mBJ run on ordered K0.75Li0.25Ge (Pnma, orthorhombic) finished: average electron effective mass = 0.99 m0